In₃ZnAg₄Ba₂ [P-4m2, tetragonal]
functional: r²SCAN
intraband plasma frequency: 4.16 eV
rms Fermi velocity ⟨v_F²⟩^(1/2): 4.98 ×10⁵ m/s
interconnect figure of merit ρλ: 15.7 ×10⁻¹⁶ Ω m²
min. plasma freq.: 3.75 eV
maximum plasma frequency: 4.36 eV
resistivity–mean free path product along the best axis: 13.7 ×10⁻¹⁶ Ω m²

Tl₃RbCl₄ [Cmmm, orthorhombic]
functional: r²SCAN shifted to the HSE06 gap+SOC
E_onset (direct absorption, α = 1/μm): 3.14 eV
calculated energy difference ΔE (absorption onset minus band gap): 0.04 eV
E_onset (direct absorption, α = 10/μm): 4.06 eV
linear absorption coefficient (direct transitions, 589 nm): 0.00 per μm
ideal solar cell efficiency for a 0.5 μm thick absorber with direct absorption only: 3.1 %

Co₂ZrY₂ [P4/mbm, tetragonal]
functional: r²SCAN
magnetic moment per atom: 0.0 μB/atom

Ir₅MnTi₄ [P4/mmm, tetragonal]
functional: r²SCAN
ε1 at 633 nm: 14
imaginary relative permittivity (2nk) at 633 nm: 23

PtO₂N₂ [R-3m, rhombohedral]
functional: HSE06
calculated lowest direct bandgap: 3.97 eV
calculated band-gap energy (incl. SOC): 3.39 eV
calculated minimum direct band gap with spin-orbit coupling: 3.95 eV

CaP2S6 [C2/c]
functional: HSE06
calculated band gap: 3.1 eV

Ru₂CaB₂ [C2/c, monoclinic]
functional: r²SCAN
E_f: -0.4 eV/atom

Fe₂CoNiSr₄O₁₂ [Cm, monoclinic]
functional: r²SCAN+U
oxygen 2p occupation number per atom: 5.1
barycentre of the filled part of the O 2p band referenced to the Fermi energy: -2.37 eV